α-cristobalite SiO<sub>2</sub>(101) with 4.9 Q3 silanols (single Si-OH) per nm², reaction O-H* + SiMe3(NC4H8) → O-SiMe2(NC4H8)* + CH4 (first ligand exchange), 1.63 nm² cell | transition-state theory on r²SCAN+rVV10 (remark: this method missed its lab check on barriers) | log10(k/s⁻¹) from the adsorbed state at 100 °C: -13.4 | log10(k/s⁻¹) from the adsorbed state at 200 °C: -8.2 | log10(k/s⁻¹) from the adsorbed state at 300 °C: -4.7 | log10(k/s⁻¹) from the adsorbed state at 400 °C: -2.3